First-principles data

[hybrid DFT (HSE06)] cubic Rh3Ru (space group Pm-3m): formation energy from the elements = 0.05 eV atom⁻¹
[hybrid DFT (HSE06)] cubic ZrMnZn4 (space group F-43m): formation energy from the elements = -0.11 eV atom⁻¹